First-principles data

TbH2 (space group Fm-3m), -0.75% biaxial strain in the (111) plane by CHGNet 0.3.0 (machine-learned potential) (remark: not the ground state) → E(ε) − E(0) 0.451 meV atom⁻¹, mean in-plane stress (negative in compression) -0.955 GPa